subsurface H_i beneath Al/Ni-terminated NiAl(110), weakest-bound H at 10.0 atoms/nm² (7/cell), most stable site at 2.15–4.3 Å depth, others still adsorbed | rev-vdW-DF2 | H vibrational frequency (lowest of three modes, frozen lattice) 643 cm⁻¹ | H vib. freq. (fixed host, 2nd highest of 3 modes) 650 cm⁻¹ | frequency ν of the stiffest of the three localized H modes with the host held fixed 1587 cm⁻¹
atomic H on the Si-terminated Mo3Si(110) surface, 1.5 H atoms/nm², most stable site | rev-vdW-DF2 | H vibrational frequency (lowest of three modes, frozen lattice) 466 cm⁻¹ | H vib. freq. (fixed host, 2nd highest of 3 modes) 483 cm⁻¹ | frequency ν of the stiffest of the three localized H modes with the host held fixed 1749 cm⁻¹
subsurface interstitial H under the Ni-terminated δ-Ni2Si(100) surface, axes b < a < c, 1.9 H atoms/nm², most stable site 2.15 to 4.3 Å deep | rev-vdW-DF2 | H vibrational frequency (lowest of three modes, frozen lattice) 338 cm⁻¹ | H vib. freq. (fixed host, 2nd highest of 3 modes) 780 cm⁻¹ | frequency ν of the stiffest of the three localized H modes with the host held fixed 1208 cm⁻¹
activated complex for hydrogen diffusion into the aluminum-terminated (100) face of RuAl, H areal density 1.4 nm⁻², path endpoints: lowest-energy subsurface sites ≤ 2.15 Å and 2.15–4.3 Å deep | rev-vdW-DF2 | smaller of the two hydrogen normal-mode frequencies transverse to the reaction path with the host immobilized 1427 cm⁻¹ | H local vibrational mode (LVM) frequency, higher of two normal to the migration path, host frozen 1540 cm⁻¹
atomic H on the Pd(100) surface, 1.6 H atoms/nm², most stable site | rev-vdW-DF2 | H vibrational frequency (lowest of three modes, frozen lattice) 228 cm⁻¹ | H vib. freq. (fixed host, 2nd highest of 3 modes) 1154 cm⁻¹ | frequency ν of the stiffest of the three localized H modes with the host held fixed 1210 cm⁻¹
saddle-point configuration for an inward H hop at the Ir(100) surface, H areal density 1.7 nm⁻², path endpoints: lowest-energy subsurface sites ≤ 2.15 Å and 2.15–4.3 Å deep | rev-vdW-DF2 (remark: the real surface reconstructs, unlike this one) | smaller of the two hydrogen normal-mode frequencies transverse to the reaction path with the host immobilized 1592 cm⁻¹ | H local vibrational mode (LVM) frequency, higher of two normal to the migration path, host frozen 1700 cm⁻¹
saddle-point configuration for an inward H hop at the W(110) surface, H areal density 1.8 nm⁻², path endpoints: lowest-energy subsurface sites ≤ 2.15 Å and 2.15–4.3 Å deep | rev-vdW-DF2 | smaller of the two hydrogen normal-mode frequencies transverse to the reaction path with the host immobilized 1496 cm⁻¹ | H local vibrational mode (LVM) frequency, higher of two normal to the migration path, host frozen 2084 cm⁻¹
activated complex for hydrogen diffusion into the silicon-terminated (111) face of CoSi2, the most weakly bound atom of an adsorbed layer of 10.1 H atoms/nm² (5 per cell), with the others left on the surface, between its most stable site up to 2.58 Å deep and that 2.58 to 5.16 Å deep | rev-vdW-DF2 | smaller of the two hydrogen normal-mode frequencies transverse to the reaction path with the host immobilized 1142 cm⁻¹ | H local vibrational mode (LVM) frequency, higher of two normal to the migration path, host frozen 1727 cm⁻¹